At the r2SCAN with HSE06 band edges level, Li on Zn's site in ZnV2O6 (Pbcn) (in the growth that favours it most) shows a formation energy with Fermi level in mid gap of 0.71 eV. At the r2SCAN with HSE06 band edges level, N on O's site in K2Ge(IO3)6 (R-3) (site 18f at 0.08 0.16 0.1, in equilibrium with the phases into which the crystal would decompose) shows a formation energy with Fermi level in mid gap of 5.34 eV.